First-principles data

According to RPBE//rev-vdW-DF2, the bond-breaking step HCOOH* → COOH* + hydrogen adatom on iridium (211) with a preadsorbed CH$_2$CHCH$_2$ density of 1.8 nm⁻² (1.09 nm² cell) (remark: any barrier to entering the layer is left out) has an energy of the activated complex relative to the reactant in the gas phase of -0.05 eV.
According to rev-vdW-DF2, the reaction AlH3(N(CH3)3)* → AlH3* + N(CH3)3* on Mo(110) precovered with 2.9 (CH3)3CN per nm² (1.75 nm² cell) (remark: this method missed its lab check on clean surfaces' barriers; only an estimate, as no saddle converged) has an energy of the activated complex relative to the reactant in the gas phase of -1.43 eV.